Rb2NaFeBr6 [Immm], spins 120° spiral; B3LYP; calculated band-gap energy 2.51 eV